Calculations on the reaction [C6H4N3]* + MoO2Cl2 → Cl* + [C6H4N3]MoO2Cl at a full inhibitor layer of benzotriazole (bound by benzotriazole + NH2* → C6H4N3* + NH3; 3.4 per nm²) on a-Si3N4 surface bearing 4.3 NH2 groups and 4.3 NH groups per nm² (1.16 nm² supercell) with r2SCAN+rVV10 (remark: an unconfirmed saddle; one patch of a glass that a learned potential made; the slab has a lower form) yield a length of the reacting Mo–N bond in the transition-state structure of 3.01 Å, a length of the reacting Cl–Si bond in the transition-state structure of 2.20 Å, a length of the reacting Mo–Cl bond in the transition-state structure of 2.78 Å and a length of the reacting N–Si bond in the transition-state structure of 2.63 Å.